First-principles data

a single W atom adsorbed on Cu(111) at a biaxial strain of −3% was studied in RPBE (remark: not checked against measurements), where its minimum activation energy for surface diffusion by hopping equals 0.028 eV.
Within DFT-PBEsol, a single Ta atom adsorbed on Ir(111) at a biaxial strain of −1.5% (remark: not checked against measurements) is found to have a minimum activation energy for surface diffusion by hopping of 0.551 eV.
the Co monomer on Al(111) with a quarter of the first-layer atoms replaced by In was studied in DFT-PBEsol (remark: not checked against measurements; the adatom is metastable, as it's lower once it enters or rearranges the surface; functionals disagree on its spin; the added element's arrangement is assumed), where its minimum activation energy for surface diffusion by hopping equals 0.751 eV and its activation energy for adatom exchange with a surface atom equals 0.357 eV.
Within RPBE, Ir/Pt(111) (single adatom, 3% biaxial tensile strain) (remark: not checked against measurements; functionals disagree on its spin) is found to have a minimum activation energy for surface diffusion by hopping of 0.607 eV.
a single Sn atom adsorbed on the Cl-passivated Si(100)-2×1 surface with one Cl per dimer atom was studied in r2SCAN+rVV10 (remark: this method missed its lab check on barriers; the adatom is metastable, as it's lower once it enters or rearranges the surface; may depend on the cell and k-mesh), where its minimum activation energy for surface diffusion by hopping equals 0.700 eV and its hopping diffusion barrier along the second easiest direction equals 0.751 eV.
Within r2SCAN+rVV10, an isolated Mn adatom on Ni(100) (remark: this method missed its lab check on barriers) is found to have a minimum activation energy for surface diffusion by hopping of 0.510 eV.
Within r2SCAN+rVV10, an isolated H adatom on Mo(100) (remark: this method missed its lab check on barriers; the search for paths was incomplete; the slab's magnetism may be an artefact) is found to have a minimum activation energy for surface diffusion by hopping of 0.264 eV and a hopping diffusion barrier along the second easiest direction of 0.264 eV.
a single Hf adatom on bare W-terminated WC(0001) was studied in RPBE (remark: the same calculation in r2SCAN+rVV10 missed its lab check on barriers), where its minimum activation energy for surface diffusion by hopping equals 0.167 eV.
Within DFT-PBEsol, an isolated F adatom on Re(0001) (remark: the same calculation in r2SCAN+rVV10 missed its lab check on barriers) is found to have a minimum activation energy for surface diffusion by hopping of 0.229 eV.
a single Ga atom adsorbed on monolayer 1T-HfS2 was studied in r2SCAN+rVV10 in VASP (remark: this method missed its lab check on barriers; may depend on the cell and k-mesh), where its minimum activation energy for surface diffusion by hopping equals 0.124 eV.
an isolated Nb adatom on Zr(0001) was studied in RPBE (remark: the same calculation in r2SCAN+rVV10 missed its lab check on barriers; the slab's magnetism may be an artefact), where its minimum activation energy for surface diffusion by hopping equals 0.113 eV.
Within r2SCAN+rVV10, an isolated H adatom on Ru(10-10) (remark: this method missed its lab check on barriers; the slab's magnetism may be an artefact) is found to have a minimum activation energy for surface diffusion by hopping of 0.157 eV.
Within rev-vdW-DF2, a Pd monomer on bare InAs(110) (remark: the same calculation in r2SCAN+rVV10 missed its lab check on barriers; the adatom is metastable, as it's lower once it enters or rearranges the surface; it may sink or react before it hops; it lies within the top layers, so is no ordinary adatom) is found to have a minimum activation energy for surface diffusion by hopping of 0.184 eV and a hopping diffusion barrier along the second easiest direction of 0.995 eV.
Within HSE06//r2SCAN+rVV10, an isolated Au adatom on monolayer WS2 under 3% biaxial tensile strain (remark: the same calculation in r2SCAN+rVV10 missed its lab check on barriers) is found to have a minimum activation energy for surface diffusion by hopping of 0.091 eV.
a single Mo atom adsorbed on monolayer 1T-HfSe2 was studied in rev-vdW-DF2 (remark: the same calculation in r2SCAN+rVV10 missed its lab check on barriers), where its minimum activation energy for surface diffusion by hopping equals 0.987 eV.
an isolated Y adatom on clean β-Mo2N(001) was studied in rev-vdW-DF2 (remark: the same calculation in r2SCAN+rVV10 missed its lab check on barriers), where its minimum activation energy for surface diffusion by hopping equals 0.611 eV.